When tetragonal Tl2Ra3O5Cl2 (space group #139) is calculated with r²SCAN, the calculated band gap including spin-orbit coupling is 0.00 eV.

When orthorhombic Er2Au (space group #62) is calculated with r²SCAN (remark: 4f levels left out), the calculated band gap including spin-orbit coupling is 0.00 eV.

We ran r²SCAN on tetragonal CaPt5As (space group #123) and found that its calculated band gap including spin-orbit coupling is 0.00 eV.

We ran r2SCAN+rVV10 on monoclinic SrAg2AuBr8 (space group #10) and found that its calculated band gap including spin-orbit coupling is 0.00 eV.

When tetragonal HfZrMoZn (space group #99) is calculated with r²SCAN, the calculated band gap including spin-orbit coupling is 0.00 eV.

When orthorhombic Ba4SbS2 (space group #63) is calculated with r2SCAN+rVV10, the calculated band gap including spin-orbit coupling is 0.00 eV.

When LuAuAl (space group P-62m) is calculated with r²SCAN, the calculated band gap including spin-orbit coupling is 0.00 eV.

When SnP (space group P4/mmm) is calculated with HSE, the calculated band gap including spin-orbit coupling is 0.00 eV.